Simulation summary

When interstitial As in monoclinic HfO2 (charge state +3) is calculated with DFT-PBEsol, the d(As–O) to the closest O atom is 1.76 Å, the k_stretch(As–O) for the nearest O is 20.4 eV/Å², the d(As–O) for the 2nd closest O atom is 1.80 Å, the As–O stretching force constant for the 2nd nearest O atom is 15.5 eV/Å², the As–O distance (3rd nearest O atom) is 1.82 Å and the As–O stretching force constant for the 3rd nearest O atom is 13.1 eV/Å².